Compound & System & Method & Transition-state energy relative to that on the clean surface, both referenced to the gas phase [eV] \\
\hline
the reaction (CH3)2NNH2* → CH3N(CH2)NH2* + H* on Ru(0001) precovered with 2.9 CH2CHCH2 per nm² & 1.02 nm² cell & RPBE//rev-vdW-DF2 & 1.32 \\